Within WC, the (001) surface of TiAu2 (I4/mmm) (8.5 Å film) is found to have a net magnetic moment μ of 0.06 μB per atom.
Al substituting for Si (site 1 of 2) in Ge3Si3N8 (C2) (1 in 6) was studied in PBEsol, where its net spin magnetic moment per cell equals 1 Bohr magnetons and its maximum spin magnetic moment on a single atom equals 0.116 Bohr magnetons.
Within PBE, the (11-20) surface of ScGaAlN3 (P3m1) (6.1 Å film) is found to have a mean nearest-neighbour distance of 1.932 angstrom, a separation of the film's two opposite outermost atomic planes of 4.831 angstrom and a min. internuclear distance of 1.865 angstrom.
Within rSCAN, the (100) InCl surface (Cmcm, No. 63) (8.6 Å slab) is found to have a computed VBM–CBM gap of 1.97 eV.